At the DFT (PBE) level, arsenic incorporated on the sulfur sublattice (AsS) in a sheet of SSeTi (8.33% As) shows a work function φ of 5.64 eV.
At the MACE-MPA-0 (machine-learned potential) level, MoSeTe<sub>7</sub>W<sub>3</sub> (space group Pm, #6) (remark: doubtful: it includes the strain energy of another functional's geometry) shows a ΔH<sub>f</sub> of -0.17 eV atom⁻¹.
At the rigid-ion Morse (force field) level, the (100) facet of θ-Al<sub>2</sub>O<sub>3</sub> (space group C2/m, #12) (11.4 Å film) shows a surface energy of 1.72 J m⁻². Experimentally, Al2O3 (phase not stated) has a mean surface energy of 0.905 J/m² (face).
According to DFT (r2SCAN), the (100) facet of HfCoNiSi<sub>2</sub> (hafnium cobalt nickel silicide) (space group P4/nmm, #129) (7.4 Å film) has a work function φ of 4.64 eV.
At the optB88-vdW level, a nanosheet of TaMoSe<sub>4</sub> (tantalum molybdenum selenide) (space group Pmmn, #59) (1 layer) shows a work function φ of 5.55 eV.
At the HSE06@PBE level, the (11-20) facet of SSeZn<sub>2</sub> (space group P3m1, #156) (3.9 Å film) shows a VBM depth below vacuum of 6.95 eV.
According to DFT (PBEsol), the (111) facet of L12-ordered Au<sub>3</sub>Cu (4.6 Å film) (remark: doubtful) has a DOS near E<sub>F</sub> (about ±0.2 eV) of 0.240 states/eV per atom.
At the DFT (PBE) level, the (11-20) facet of CdSSeZn (space group R3m, #160) (8.0 Å film) shows a VBM depth below vacuum of 5.87 eV.
According to HSE06@PBE, the (11-20) facet of YAlO<sub>3</sub> (yttrium aluminum oxide) (space group R-3c, #167) (8.0 Å film) has an electron affinity of 2.15 eV.
At the DFT (r2SCAN) level, a neutral Ca vacancy in CaCuF4 (space group I4/mcm) (24-atom cell) shows a net spin magnetization integrated over the cell of 2 μB and a highest spin moment of any atom of 0.434 μB.
At the rSCAN level, a (11-20) film of ZnSiCS (about 8 Å thick (on the ordered crystal's own axes), with Te for the outermost S) shows a calculated band-gap energy of 0.81 eV.
At the DFT (PBE) level, neutral interstitial germanium (Ge<sub>i</sub>) in Ge (space group R-3m, #166) (under +2% of biaxial strain in the (111) plane, 32-atom cell) shows a largest atomic shift in the host crystal of 0.138 Å.
According to PET-OMAD-S (machine-learned potential), the (101) facet of L10 PdPt (space group P4/mmm, #123) (11.2 Å film) has a surface energy of 1.62 J m⁻².
According to DFT (LDA), the (001) facet of galena (PbS) (14.7 Å film) has a calculated band-gap energy of 0.66 eV. Measurements on bulk PbS (cubic, Fm-3m) find a band gap of 0.41 eV (298 K).
According to DFT (PBEsol), a thin (110)-oriented layer of InAs (indium arsenide) (about 9 Å thick, with P for the outermost As) has a VBM depth below vacuum of 5.12 eV.
At the DFT (PBE) level, the (010) facet of GeMoO<sub>4</sub> (space group Cmmm, #65) (6.7 Å film) (remark: not the ground state) shows a magnetic moment of 0.30 μB per atom.